DFT results

1. a-InGaZnO₄ obtained at a quenching rate of 3 K ps⁻¹, O atom (bonded to 2 In and 1 Zn at 1.88 to 2.09 Å), non-defective cell, melt-quench realization 8: HSE06 on r2SCAN geometries (remark: such values missed their lab check; a learned potential made the glass) electric quadrupole coupling constant C_Q of the O-17 nucleus 5.46 MHz
2. 2×1-reconstructed Ge(100) with both atoms of each dimer terminated by one H apiece, reaction SnCl4 → SnCl3* + Cl*, 1.28 nm² supercell, gas pressure 10 Pa: transition-state theory on rev-vdW-DF2//r2SCAN+rVV10 (remark: this method missed its lab check on sticking probabilities; a lower path may exist; with estimated vibrations) log k (base 10, k in s⁻¹) for the surface reaction from the adsorbed state at 250 °C 0.4
3. gas-phase DEA pathway of YCl₂(NCO) with YCl₂⁻ as the ionic fragment and NCO as the neutral fragment: r2SCAN-D4//ωB97X-D3(BJ) (remark: not checked against measurements) 0 K thermochemical threshold energy 4.03 eV
4. a-InGaZnO (In:Ga:Zn = 2:1:1), O atom (bonded to 2 In and 1 Zn at 1.93 to 2.07 Å), non-defective cell, melt-quench realization 7: HSE06 on r2SCAN geometries (remark: such values missed their lab check; a learned potential made the glass) electric quadrupole coupling constant C_Q of the O-17 nucleus 4.76 MHz
5. gaseous TiMeCl⁻, doublet, anion of: chloro(methyl)titanium: r2SCAN-D4//ωB97X-D3(BJ) (remark: a ground state's spin is unsure) quartet–doublet electronic energy gap (E_Q − E_D) -0.11 eV
6. Ta–N bond cleavage in TaO(OH)₂-NHTaO(OH)₂ (a cluster model of an oxidized tantalum nitride surface) by HF in aqueous solution, 3 additional explicit H₂O, etchant at 1 mol L⁻¹, path starting with binding of the new group at the metal center: ωB97M-V/C-PCM//B3LYP-D4 (remark: this method missed its lab check; B3LYP-D4 and ωB97M-V disagree, so the saddle may be misplaced; a lower path may exist; the metal has fewer neighbors than in many solids, so may react far more easily than its film; the metal may hold too few waters; ωB97M-V's barriers on metals are below measured ones; forms with a further bridge, which can be much lower, were left out) ΔG‡(25 °C, largest rise from reactants or any earlier minimum) 172.5 kJ mol⁻¹, decadic logarithm of the Eyring–Polanyi rate per bond in s⁻¹ at 25 °C with etchant at 1 mol dm⁻³ -17.4
7. the gas-phase dissociation Hf(OMe)3⁻ → Hf(OMe)2 + OCH3⁻: ωB97M-V//ωB97X-D3(BJ) (remark: not checked against measurements) ΔE of dissociation at 0 K 3.59 eV
8. Ti in P6₃/mmc, randomly distributed substitutional P on Ti sites, defect-to-lattice-site ratio 3.1:100, frozen ions, orientationally averaged: PBEsol + Kubo-Greenwood (remark: not checked against measurements) ρ_res 74.8 μΩ-cm, ρ_res/c (c = defect concentration) 24 μΩ cm per % of sites
9. gaseous WF2Cl⁻, triplet, anion of: chlorodifluorotungsten: r2SCAN-D4//ωB97X-D3(BJ) (remark: the singlet is spin-contaminated, so the true gap is probably about twice this) electronic energy of the singlet state with respect to the triplet state 0.23 eV
10. 4H-SiC in P63mc, interstitial Mo: r2SCAN meta-GGA Bader charge on Mo for defect charge state q = +4 1.00 e, Bader charge on Mo for defect charge state q = +1 0.22 e, Bader charge on Mo for defect charge state q = 0 0.02 e
11. gaseous Co(SiCl3), name: (trichlorosilyl)cobalt: binary-encounter-Bethe (BEB) theory on Hartree-Fock orbitals with an ωB97M-V threshold (remark: not checked against measurements; Hartree-Fock's electronic state may differ from DFT's) electron collisional ionisation rate coefficient in a Maxwellian plasma with kT_e = 2 eV 4.7e-16 m³/s, electron collisional ionisation rate coefficient in a Maxwellian plasma with kT_e = 3 eV 3.7e-15 m³/s, electron collisional ionisation rate coefficient in a Maxwellian plasma with kT_e = 5 eV 2.3e-14 m³/s, electron collisional ionisation rate coefficient in a Maxwellian plasma with kT_e = 10 eV 1.2e-13 m³/s
12. a single Ir adatom on Ta(110) under 1.5% of biaxial tension: RPBE (remark: not checked against measurements) ΔE_hop, easy direction 0.768 eV
13. an isolated pair of neutral Mo and Re atoms, lowest electronic state found: scalar-relativistic r2SCAN energy difference ΔE between the second-lowest and lowest electronic configurations found at a separation of 0.4 Å 0.18 eV, energy difference ΔE between the second-lowest and lowest electronic configurations found at a separation of 0.45 Å 0.05 eV, energy difference ΔE between the second-lowest and lowest electronic configurations found at a separation of 0.5 Å 0.23 eV, energy difference ΔE between the second-lowest and lowest electronic configurations found at a separation of 0.6 Å 0.91 eV, energy difference ΔE between the second-lowest and lowest electronic configurations found at a separation of 0.7 Å 0.52 eV, energy difference ΔE between the second-lowest and lowest electronic configurations found at a separation of 0.8 Å 0.07 eV
14. amorphous HfO2 with 6.7 OH per nm², reaction O-H* + SiMe3(NEt2) → O-SiMe3* + HNEt2 (SiMe3(NEt2) = (diethylamino)trimethylsilane), 1.19 nm² cell: r2SCAN+rVV10 (remark: one patch of a glass that a learned potential made; the saddle covers only part of the step) net Bader charge of the reacting O atom at the TS -1.39 e, net Bader charge of the reacting H atom at the TS 0.46 e, net Bader charge of the reacting Si atom at the TS 2.96 e, net Bader charge of the reacting N atom at the TS -1.28 e
15. amorphous Al₂O₃ film surface with an areal OH density of 7.2/nm², reaction O-H* + AlMe2(OiPr) → O-AlMe2* + iPrOH (AlMe2(OiPr) = isopropoxodimethylaluminium) at a full inhibitor layer of aniline (bound by aniline + OH* → C6H6N* + H2O; 4.5 per nm²), 1.11 nm² supercell: r2SCAN+rVV10 (remark: one patch of a glass that a learned potential made; the slab has a lower form) shorter reacting H–O bond distance at the saddle point 0.98 Å, longer forming-or-breaking H-O distance at the TS 2.53 Å, TS Al–O distance (reacting, shortest of 3) 1.75 Å, longest of 3 reacting Al–O distances in the TS geometry 2.99 Å
16. polar orthorhombic (Pca21) Hf₀.₅Zr₀.₅O₂ with Gd on 3.12% of the cation sites and F on 1.56% of the anion sites, stress-free, one Zr₁₆Hf₁₅GdO₆₃F SQS, homogeneous ferroelectric reversal, oxygen shifting across the cation planes via the Pbcm phase: r2SCAN meta-GGA (remark: the same calculation in r2SCAN+rVV10 missed its lab check; real films switch at far lower fields) intrinsic coercive field from the maximum slope of the switching path, forward 16.0 MV/cm, backward-switching intrinsic E_c, from the steepest gradient of the energy–polarization path 15.9 MV/cm
17. gas-phase reaction GeCl3(NEt2) → GeCl2(NEt2) + Cl: CCSD(T)//PBE0-D3(BJ) bond dissociation enthalpy (BDE) at 298 K 370.4 kJ mol⁻¹
18. bare W(100), one impact of a neutral 25 eV He atom, incident along the normal, on a line that passes 1.18 Å from W at the top and 1.37 Å from W 1.5 Å below the top, slab at 0 K, at the moment of the greatest force on the projectile: r2SCAN meta-GGA (remark: not checked against measurements; one trajectory, not a mean) potential energy relative to the slab at rest and the projectile at infinity 20.10 eV
19. gas-phase dissociative ionization e⁻ + Ir(iPr-amd)(CO) → Ir(CO) + iPr-amd⁺ (rearranged) + 2 e⁻, iPr-amd: N,N'-diisopropylacetamidinato: B2GP-PLYP-D3(BJ)//ωB97X-D3(BJ) (remark: not checked against measurements) 0 K thermochemical threshold energy 9.34 eV
20. bixbyite In₂O₃, point defect S_O, +1 charge state, S = 1/2, symmetry close to C1: DD-PBE0 on HSE06 geometries (remark: this charge is never the stable one) sum of In atomic spin populations 0.01 electrons, sum of O atomic spin populations 0.56 electrons, sum of S atomic spin populations 0.42 electrons
21. α-cristobalite SiO₂(101) surface with 4.9 single silanols/nm², etch step (*O)3Sn(OH) + HF(g) → (*O)3SnF + H2O(g) (HF replacing OH; Sn in place of the reacting Si atom), 1.63 nm² surface cell: HSE06-D3(BJ)//r2SCAN+rVV10 (remark: the saddle covers only a later part of the step) computed thin-slab energy gap at the reaction saddle point, taking surface states into account 5.85 eV
22. CH₃O* → HCHO* + H* on Mo(110): r2SCAN+rVV10//rev-vdW-DF2 (remark: not checked against measurements) reaction energy relative to isolated adsorbed species, without coadsorbate interactions -0.32 eV
23. free-standing fluorite (Fm-3m) CeO₂(110) slab with 8 cation layers, adsorbate density 1 NH₃/42 Å² on each face: r2SCAN+rVV10 (remark: not checked against measurements; sensitive to the arrangement of H) magnitude of the vacuum potential step across the slab 0.00 eV, Δ(E_vac − E_VBM) relative to the bare film (bulk VBM, mean of the two faces) -0.62 eV
24. Ru(chd)(CO)3 adsorbed on Ru(10-15), chd: 1,3-cyclohexadiene: rev-vdW-DF2 (remark: this method missed its lab check; some starts fell apart, so it may be short-lived) adsorption energy E_ads (negative = bound) -4.08 eV, energy of formation from Ru(s), CH₄(g), H₂O(g) and H₂(g) 7.94 eV
25. CF₃COOH on clean Co(0001), undissociated, 1.19 molecules/nm²: r2SCAN+rVV10 shortest adsorbate–surface O–Co distance 1.99 Å, shortest adsorbate–surface C–Co distance 1.92 Å, largest change in C–O bond distance upon adsorption 0.184 Å, maximum change in C–C bond length upon adsorption -0.023 Å, largest change in C–F bond distance upon adsorption 0.015 Å
26. aqueous [Ba(C5H7O2)(H2O)7]⁺, distorted tricapped trigonal prismatic, singlet, ligand bound by 2 carbonyl O; ligand, in any protonation state: acetylacetonate: ωB97M-V/SMD//B3LYP-D4 with no outer waters q_IAO(Ba) 1.82 e, intrinsic atomic orbital charge on the acetylacetonate ligand -0.82 e, mean q_IAO per H₂O ligand 0.00 e, maximum hydrogen IAO charge 0.422 e
27. splitting of chemisorbed SiHCl into adsorbed SiH and a chlorine adatom on Si-terminated C54-type TiSi₂(111): harmonic transition-state theory on rev-vdW-DF2 (remark: this method missed its lab check on barriers; no saddle, as the path falls straight to the products) log10 of the forward rate coefficient in s⁻¹ at 200 °C 6.9, log10 of the forward rate coefficient in s⁻¹ at 300 °C 7.8, log10 of the forward rate coefficient in s⁻¹ at 400 °C 8.4, log10 of the reverse reaction rate per site in s⁻¹ at unit coverages and 300 °C 9.2
28. Ba-substituted m-phase HfO₂ (P21/c) with a Ba cation fraction of 3.12% and a compensating O-vacancy fraction of 1.56%, fully relaxed Hf₃₁BaO₆₃ supercell, one special quasi-random structure: DFT-LDA (remark: not checked against measurements) mean optical dielectric constant 4.97
29. amorphous indium zinc oxide with an atomic In:Zn ratio of 1:2, Zn atom (bonded to 4 O; 3.93 Å from the defect) at an O vacancy holding two H (charge 0; as two H on metals; the missing O was bonded to 4 In; nearest metals In at 2.3 Å, In at 2.6 Å, In at 2.6 Å, In at 2.8 Å and Zn at 3.0 Å): r2SCAN meta-GGA (remark: such values missed their lab check; a learned potential made the glass) ⁶⁷Zn quadrupole coupling C_Q (eQV_zz/h) 22.5 MHz, EFG asymmetry parameter η 0.89
30. amorphous HfO2 on amorphous InGaZn4O7, Hf atom (bonded to 8 O at 2.03 to 2.75 Å; 3.7 Å into the amorphous HfO2 from the interface) in a stack: HSE06 hybrid DFT (remark: one small model of the interface) IAO atomic charge of hafnium in the electronic ground state 1.58 e
31. clean Si(001)-2×1, strained by +1.5% in its plane, reaction SiHCl3(g) → SiHCl2* + Cl* (dissociative adsorption; the two halves go to the two atoms of one dimer) at whichever two nearby dimer atoms give the lowest path (bare Si and bare Si), 2.44 nm² cell: r2SCAN+rVV10 (remark: not checked against measurements) E_ads of the unreacted molecule (negative = bound) -0.39 eV, product energy referenced to the separated reactants -2.47 eV
32. β-Si₃N₄(0001) slab terminated by 6.0 NH₂ and 6.0 NH per square nanometer of surface, surface N atom (bonded to 2 H and Si, and to Ti of the adsorbate; level with the adsorbate-free surface's top heavy atom) beside intact adsorbed TiF4, coverage = 0.67/nm2: r2SCAN ΔSCF on r2SCAN+rVV10 geometries (remark: its lab check passed, but had no case like this) N 1s core-level binding energy (CLBE, from the surface's pre-adsorption vacuum level, aligned to one measured peak) 403.22 eV, binding energy offset of the nitrogen 1s photoemission peak from the substrate's own peak 2.80 eV, ΔBE_initial(N 1s) vs. substrate peak 2.11 eV, final-state contribution to the N 1s core-level shift relative to the substrate peak 0.69 eV